First-principles data

With DFT (r2SCAN), we obtain for a free-standing (0001) slab, 4.1 nm thick, of Os [P6_3/mmc] (19-layer slab) (remark: this method missed its lab check on elements' work functions) a WF of 5.35 eV.
With PBEsol on r2SCAN+rVV10 geometries, we obtain for a parallel-plate capacitor of wurtzite-type AlN(0001) with both Mo(110) plates grounded (8 cation layers, mismatch taken up by straining the bcc Mo, abrupt interfaces, no domain walls) (remark: the same calculation in r2SCAN+rVV10 missed its lab check; includes any change in the interface's bonding) an electron barrier change ΔΦ_n upon polarization switching (away from the electrode minus toward it) of -0.59 eV.